Simulation summary

Al1 Co1 Ga4 (space group I4/mcm, no. 140) / r²SCAN / ωp,mid/ωp,max (principal values) 0.84 / planar-surface αs 40 % / visible light transmittance of a film 10 nm thick 10 % / plasmonic figure of merit −ε′/ε″ at 633 nm 0.00 / reflectance at 633 nm 62 % / polarization contrast in reflectance at 633 nm 5 points
Al1 C2 Ti3 (space group P63/mmc, no. 194) / r²SCAN+rVV10 / ωp,mid/ωp,max (principal values) 1 / planar-surface αs 49 % / visible light transmittance of a film 10 nm thick 27 % / plasmonic figure of merit −ε′/ε″ at 633 nm 0.00 / reflectance at 633 nm 47 % / polarization contrast in reflectance at 633 nm 15 points
Cu2 Hg1 Se3 Sn1 Te1 (space group Cm, no. 8) / r²SCAN+rVV10 (remark: only rough, in a semimetal) / ωp,mid/ωp,max (principal values) 0.88
MnPtAl (space group P63/mmc) / r²SCAN / ωp,mid/ωp,max (principal values) 0.92 / planar-surface αs 37 % / visible light transmittance of a film 10 nm thick 30 % / plasmonic figure of merit −ε′/ε″ at 633 nm 0.25 / reflectance at 633 nm 56 % / polarization contrast in reflectance at 633 nm 8 points
Al1 Sc3 Si2 (space group Immm, no. 71) / r²SCAN / ωp,mid/ωp,max (principal values) 0.69 / planar-surface αs 50 % / visible light transmittance of a film 10 nm thick 32 % / plasmonic figure of merit −ε′/ε″ at 633 nm 0.00 / reflectance at 633 nm 48 % / polarization contrast in reflectance at 633 nm 13 points
Ga3 Zr2 (space group Fdd2, no. 43) / r²SCAN+rVV10 / ωp,mid/ωp,max (principal values) 0.78 / planar-surface αs 47 % / plasmonic figure of merit −ε′/ε″ at 800 nm 0.00 / reflectance at 800 nm 53 % / polarization contrast in reflectance at 800 nm 5 points
Hf4MnZn3 (space group P4/mmm) / r²SCAN / ωp,mid/ωp,max (principal values) 1 / planar-surface αs 47 % / visible light transmittance of a film 200 nm thick 0.00 % / plasmonic figure of merit −ε′/ε″ at 555 nm 0.00 / reflectance at 555 nm 53 % / polarization contrast in reflectance at 555 nm 1 points
ZrBi (space group Cmcm) / r²SCAN / ωp,mid/ωp,max (principal values) 0.90 / planar-surface αs 48 % / visible light transmittance of a film 10 nm thick 23 % / plasmonic figure of merit −ε′/ε″ at 633 nm 0.00 / reflectance at 633 nm 51 % / polarization contrast in reflectance at 633 nm 8 points
Au5 Ge1 Pd6 (space group Immm, no. 71) / r²SCAN / ωp,mid/ωp,max (principal values) 0.91 / planar-surface αs 36 % / visible light transmittance of a film 10 nm thick 28 % / plasmonic figure of merit −ε′/ε″ at 633 nm 0.48 / reflectance at 633 nm 63 % / polarization contrast in reflectance at 633 nm 4 points
C1 Se2 Ti6 (space group C2/m, no. 12) / r²SCAN / ωp,mid/ωp,max (principal values) 0.85 / planar-surface αs 44 % / visible light transmittance of a film 200 nm thick 0.00 % / plasmonic figure of merit −ε′/ε″ at 555 nm 0.00 / reflectance at 555 nm 51 % / polarization contrast in reflectance at 555 nm 9 points
Hg7 In1 (space group Fm-3m, no. 225) / r²SCAN / ωp,mid/ωp,max (principal values) 1 / planar-surface αs 38 % / visible light transmittance of a film 10 nm thick 12 % / plasmonic figure of merit −ε′/ε″ at 633 nm 0.00 / reflectance at 633 nm 55 % / polarization contrast in reflectance at 633 nm 0 points
laitakarite (Bi4Se3) (space group R-3m) / r²SCAN+rVV10 (remark: only rough, in a semimetal) / ωp,mid/ωp,max (principal values) 1
Pd5 Te1 (space group C2/m, no. 12) / r²SCAN / ωp,mid/ωp,max (principal values) 0.94 / planar-surface αs 38 % / visible light transmittance of a film 10 nm thick 27 % / plasmonic figure of merit −ε′/ε″ at 633 nm 0.35 / reflectance at 633 nm 61 % / polarization contrast in reflectance at 633 nm 0 points
Ir5Ge7 (space group I4mm) / r²SCAN / ωp,mid/ωp,max (principal values) 1 / planar-surface αs 50 % / visible light transmittance of a film 200 nm thick 0.00 % / plasmonic figure of merit −ε′/ε″ at 555 nm 0.00 / reflectance at 555 nm 48 % / polarization contrast in reflectance at 555 nm 7 points
Al1 Ga2 Y6 (space group Immm, no. 71) / r²SCAN / ωp,mid/ωp,max (principal values) 0.77 / planar-surface αs 45 % / visible light transmittance of a film 200 nm thick 0.00 % / plasmonic figure of merit −ε′/ε″ at 555 nm 0.14 / reflectance at 555 nm 51 % / polarization contrast in reflectance at 555 nm 5 points
Fe2 In1 Sc6 (space group Immm, no. 71) / r²SCAN / ωp,mid/ωp,max (principal values) 0.89 / planar-surface αs 45 % / visible light transmittance of a film 10 nm thick 26.2 % / plasmonic figure of merit −ε′/ε″ at 555 nm 0.08 / reflectance at 555 nm 52 % / polarization contrast in reflectance at 555 nm 5 points